Calculated properties

Li2CaMg3Au6 in Cmmm; PBEsol (remark: doubtful: it relaxed to a cell whose proportions differ from the given one's by over 8%); DOS near EF (about ±0.4 eV) 0.315 states/eV per atom; maximum phonon frequency at Γ (simulation cell) 315.3 cm^-1; mixing enthalpy with respect to P4/mmm CaMgAu₂ and P4/mmm LiMgAu₂ 38.01 meV atom⁻¹
HfTi2C2N in P3m1; HSE12+SOC; DOS near EF (about ±0.2 eV) 0.147 states/eV per atom